Simulation summary

Formula  System  Theory  Remark  Result
surface-hydroxylated m-HfO2(-111) (2.3 OH_t and 2.3 OH_br per nm²)  C atom (bonded to 2 H and 2 C; one of 2 alike) of intact adsorbed BuNH2, adsorption density 0.76 nm⁻²  r²SCAN ΔSCF on r²SCAN+rVV10 geometries  not checked against measurements  core-level C 1s binding-energy shift (relative to C bonded to 2 H and 2 C in gaseous BuNH2, a mean over 2 such atoms) -0.27 eV; initial-state part of the C 1s shift (relative to C bonded to 2 H and 2 C in gaseous BuNH2, a mean over 2 such atoms) 0.68 eV; final-state (screening) part of the C 1s shift (relative to C bonded to 2 H and 2 C in gaseous BuNH2, a mean over 2 such atoms) -0.95 eV
α-cristobalite SiO2 (101) with silanol number α_OH = 4.9 nm⁻² (single silanols)  C atom (bonded to 3 H and C; one of 2 alike) of intact adsorbed GaMe2(OiPr), adsorption density 0.61 nm⁻²  HSE06 ΔSCF on r²SCAN+rVV10 geometries  not checked against measurements  core-level C 1s binding-energy shift (relative to C bonded to 3 H and C in gaseous GaMe2(OiPr), a mean over 2 such atoms) -0.09 eV